## LiFePb2O6 [R3]
r²SCAN results
Pb–neighbour distance averaged over the 6 closest atoms: 2.263 angstrom